Simulation summary

crystal  theory  remark  adsorption energy from the free atom (negative if bound) [eV]
single In adatom on one-layer MoSe₂  PBEsol  the same calculation in r2SCAN+rVV10 missed its lab check on metal adatoms  -1.207